Calculated properties

| Formula | Space group | Theory | ρ [g/cm3] | Energy relative to competing phases [meV/atom] | Cohesive energy [eV atom⁻¹] |
|---|---|---|---|---|---|
| BaCa2P2 | P-3m1 | r²SCAN+rVV10 | 3.04 | -37 | 4.11 |